Simulation summary

At the transition-state theory with Eckart tunneling on r²SCAN-D4//ωB97X-D3(BJ) level, the gas-phase abstraction MoCp2Cl2 + CH3 → MoCp2Cl + CH3Cl (remark: not checked against measurements) shows a common logarithm of the high-pressure limiting rate coefficient in cm³ molecule⁻¹ s⁻¹ at 100 °C of -17.3, a common logarithm of the high-pressure limiting rate coefficient in cm³ molecule⁻¹ s⁻¹ at 200 °C of -16.5, a common logarithm of the high-pressure limiting rate coefficient in cm³ molecule⁻¹ s⁻¹ at 300 °C of -15.9 and a common logarithm of the high-pressure limiting rate coefficient in cm³ molecule⁻¹ s⁻¹ at 400 °C of -15.6.
At the r2SCAN level, B(Si) in sinoite (Si2N2O) (spin state with total moment 2 μB for defect charge +1 and 1 μB for defect charge 0) (remark: one charge would lose its carrier to a band; from an extrapolated curve; such barriers missed their lab check, and real ones can be far lower) shows a ΔE_b for h⁺ capture (Marcus), initial charge state 0 of 0.23 eV.